Simulation summary

| compound | symmetry | system | functional | remark | result |
|---|---|---|---|---|---|
| lanthanum diantimonide | Cmce, no. 64 | - | PBE | doubtful | density of states within about 0.4 eV of the Fermi level 0.436 states/eV per atom |
| WGeSi | P4/mmm, no. 123 | - | PBE | - | density of states within about 0.4 eV of the Fermi level 0.201 states/eV per atom |
| LaIrGe | I41md, no. 109 | cadmium replacing iridium, 1 in 10 | PBEsol | - | density of states within about 0.4 eV of the Fermi level 0.680 states/eV per atom |
| Ti2CrN3 | Immm, no. 71 | - | r2SCAN | - | density of states within about 0.4 eV of the Fermi level 0.343 states/eV per atom; spin polarisation near the Fermi level -14.75 %; largest spin moment on one atom 2.139 μB |
| Hf3Zr2N5 | Immm, no. 71 | - | AM05 | - | density of states within about 0.4 eV of the Fermi level 0.307 states/eV per atom |
| TiMoN2 | P-3m1 | - | PBEsol | - | density of states within about 0.4 eV of the Fermi level 0.340 states/eV per atom |
| Ti3HfCN3 | R3m, no. 160 | neutral hafnium vacancy, 32-atom cell | r2SCAN | - | density of states within about 0.4 eV of the Fermi level 0.312 states/eV per atom |
| HfNiSi2 | Pmn21, no. 31 | - | r2SCAN | - | density of states within about 0.4 eV of the Fermi level 0.284 states/eV per atom |
| HgIn2 | I4/mmm, no. 139 | cadmium replacing indium, 25% Cd | PW91 | - | density of states within about 0.4 eV of the Fermi level 0.392 states/eV per atom |
| rocksalt lutetium monobismuthide | - | hafnium replacing lutetium, 12.5% Hf | PBE | - | density of states within about 0.4 eV of the Fermi level 0.247 states/eV per atom |
| HfZrSi2 | Pmn21, no. 31 | neutral silicon vacancy (next to 4 Hf, 2 Si and 3 Zr), 32-atom cell | PBEsol | - | density of states within about 0.4 eV of the Fermi level 0.424 states/eV per atom |
| Ge2Sn3 | C2/m, no. 12 | bismuth replacing germanium (site 1 of 2), 1 in 12 | PBEsol | - | density of states within about 0.4 eV of the Fermi level 0.217 states/eV per atom |